First-principles data

crystal & case & theory & Zn–I distance [Å] \\
\hline
gaseous ZnI⁺ & singlet, cation of: zinc monoiodide & ωB97X-D3(BJ) & 2.361 \\